Calculations on a (0001) thin film of Al (ca. 14 Å thick, outermost aluminum exchanged for indium) with HSE (remark: doubtful) yield an electronic DOS in a window of about ±0.2 eV centered on the Fermi energy of 0.363 states/eV per atom.

Calculations on tetragonal BaIrNiSi<sub>2</sub> (space group I-4m2, #119) with MACE-MPA-0 (machine-learned potential) yield a softest optical mode frequency at q = 0 (negative if unstable) of 82.42 1/cm.

Calculations on the (0001) facet of hexagonal TaSn<sub>2</sub> (space group P6<sub>4</sub>22, #181) (7.4 Å slab) with r²SCAN-L yield an electronic DOS in a window of about ±0.2 eV centered on the Fermi energy of 1.124 states/eV per atom.

Calculations on hexagonal IrCsS₂ (space group No. 194) with r²SCAN yield a calculated lowest direct band-gap energy E<sub>dir</sub> of 1.620 eV.